First-principles data

compound & symmetry & functional & compression modulus [GPa] \\
\hline
Lu$_3$Cr$_2$Si$_3$ & Cmcm, orthorhombic & DFT-r2SCAN & 96 \\
CrPoAt & P2$_1$/m, monoclinic & r2SCAN+rVV10 & 24 \\
Zr$_3$Nb$_2$Sn$_2$Si & P6$_3$/mmc, hexagonal & DFT-r2SCAN & 136 \\
HfFe$_3$Co$_8$Ga$_4$ & R-3m, rhombohedral & DFT-r2SCAN & 193 \\